Computed values

HfTe3 (hafnium telluride) (P21/m, #11)
functional: r²SCAN+rVV10
volume: 29.1 Å³/atom